DFT results

At the PBEsol level, WInO4 (space group Cmmm) (-2% axial strain in the [010] direction) shows an average volume per atom of 12.0 Å³/atom.
At the BLYP level, Ru2Ir9Co (space group P4/mmm) (3 GPa) shows a density of electronic states g(E) within roughly 0.4 eV on either side of the Fermi level of 1.032 states/eV per atom, a spin polarisation in the vicinity of the Fermi level of -1.01 % and a maximum local spin moment of 0.611 Bohr magnetons.
At the r²SCAN+rVV10 level, NiGeO3 (space group R32) (75% unlike-species pairs, R32 ordering) shows a maximum local spin moment of 1.667 Bohr magnetons.
According to LDA, V6AlGa (space group Amm2) (same cell size and shape as Ta6AlGa) has a density of electronic states g(E) within roughly 0.2 eV on either side of the Fermi level of 1.201 states/eV per atom.